Simulation summary

| Crystal | Symmetry | Case | Method | Remark | Result | measured |
|---|---|---|---|---|---|---|
| Cu₁₁Au₇Si₂ (010) surface | C2 | - | r2SCAN | - | E_surf 1.21 J m-2 | - |
| Mg₂ZnO₃ | Immm | - | r2SCAN | or more | minimum energy separation to the next conduction band for states near the CBM 5.00 eV; splitting between the lowest and next conduction bands at the conduction band minimum 5.00 eV | - |
| CsGdF₄ | Pnma | - | r2SCAN | - | bulk elastic modulus 64 GPa | - |
| B₅O₆Cl₃ | R3̄c | - | HSE06 | - | theoretical band gap 6.03 eV | - |
| PtCd₄ | Im3̄m | - | r2SCAN | - | shear elastic modulus 39 GPa; elastic modulus 100 GPa | - |
| CaAg₇BeAl₇Te₁₆ | P2 | - | HSEsol | - | formation enthalpy -0.50 eV/atom | - |
| Rb₇BaSbTe₃ | Immm | - | r2SCAN+rVV10 | - | density ρ 3.38 g/cm³; energy above the convex hull of competing phases 38 meV per atom; crystal binding energy relative to isolated atoms 2.63 eV/atom | - |
| ZnInGaP₄H₄ | I4̄ | - | HSE06 | - | HSE06 hole complexity factor 1.3; smallest eigenvalue of the HSE06 hole effective mass tensor 0.65 m₀; HSE06 hole effective mass along the heaviest direction 0.75 m₀; smallest HSE06 direct gap between the top two valence bands near the band edge 0.06 eV; assured N_v*K* for holes (HSE06) 1.3; assured hole density-of-states effective mass (HSE06) 0.83 m₀ | - |
| Ti₄Ge₂C₃ | R3̄m | - | r2SCAN | - | bulk elastic modulus 183 GPa | - |
| GeV₂O₄(OH)₂ | Pnma | - | r2SCAN+U | - | formation enthalpy -1.97 eV/atom | - |
| CsDySeS | R3m | - | r2SCAN+rVV10 | - | average volume per atom 30.1 Å^3/atom | - |
| Bi16Te23 | C2/m | - | PBEsol | - | average volume per atom 43.6 Å^3/atom | - |
| BiAsO₄ | I4₁/amd | - | r2SCAN+rVV10 | - | formation enthalpy -1.47 eV/atom | BiAsO4 (phase not stated): formation enthalpy = -795.21 kJ/mol, or -1.3736 eV/atom (298.15 K) |
| LaPaO₄ | I4₁/a | - | HSE06 | - | theoretical minimum direct energy gap 4.95 eV; density ρ 8.59 g/cm³ | - |
| CaNd₂Os₃Si₉ | Fmm2 | - | r2SCAN | - | formation enthalpy -0.57 eV/atom | - |
| CaBiO(PO₄) | P2₁/c | (111)-oriented surface | r2SCAN | - | E_surf 0.69 J m-2 | - |